DFT results

Within LDA, Zr<sub>2</sub>Se [#194] is found to have a DOS within ~0.4 eV of E<sub>F</sub> of 0.631 states/eV per atom.
NbCr [Pm-3m] was studied in HSE06, where its DOS within ~0.4 eV of E<sub>F</sub> equals 0.834 states/eV per atom.
PdIn<sub>2</sub> [#140] was studied in r2SCAN+D3(BJ), where its ΔH<sub>f</sub> equals -0.44 eV per atom.
the HfZr<sub>2</sub>N(11-20) surface [#166] (8.0 Å slab) was studied in HSE06, where its DOS within ~0.2 eV of E<sub>F</sub> equals 0.688 states/eV per atom.
the α-Sr<sub>2</sub>VO<sub>4</sub>(100) surface [#139] (9.4 Å slab) was studied in r2SCAN+rVV10 (remark: doubtful: it includes the strain energy of another functional's geometry), where its γ<sub>surf</sub> equals 1.36 J m-2.
the W<sub>7</sub>Ag(100) surface [#65] (6.3 Å slab) was studied in r²SCAN, where its vacuum work function equals 4.19 eV.
Within LDA, Sr<sub>2</sub>MgIr<sub>4</sub>Ge<sub>3</sub> [#115] is found to have a DOS within ~0.4 eV of E<sub>F</sub> of 0.379 states/eV per atom.
Within r²SCAN, a neutral silicon monovacancy in Sn<sub>2</sub>GeSi<sub>3</sub>N<sub>8</sub> [#160] (28-atom simulation cell) is found to have a mean radial displacement of the defect's first coordination shell (positive outward) of 0.187 angstrom and a maximum host-atom displacement of 0.295 angstrom.